Ta6NbVP8 (space group Cmm2) by r²SCAN => net magnetic moment μ 0.0 μB/atom
MnZn5Sn5SiSb3As9 (space group P1) by r2SCAN+rVV10 (remark: the magnetic order is undecided) => net magnetic moment μ 0.2 μB/atom
LiTiO2 (space group I4_1/amd) by r²SCAN => net magnetic moment μ 0.0 μB/atom
BaHgS2 (space group I4/mcm) by r2SCAN+rVV10 => net magnetic moment μ 0.0 μB/atom
CsDySe2 (space group R-3m) by r2SCAN+rVV10 (remark: 4f moments left out) => net magnetic moment μ 0.0 μB/atom
Zn2(N3)N (space group Pna2_1) by r²SCAN => net magnetic moment μ 0.0 μB/atom
BaV4C4 (space group Cmcm) by r²SCAN => net magnetic moment μ 0.0 μB/atom
MnNi8Zn3N3 (space group Pmma) by r²SCAN => net magnetic moment μ 0.0 μB/atom
AlOF (space group Pnma) by r²SCAN => net magnetic moment μ 0.0 μB/atom
InTi5O4Te2 (space group P4/mmm) by r²SCAN => net magnetic moment μ 0.0 μB/atom
YbNiRhAs2 (space group P4/nmm) by r²SCAN => net magnetic moment μ 0.0 μB/atom
LaYTi2S6 (space group P21/m) by r²SCAN => net magnetic moment μ 0.0 μB/atom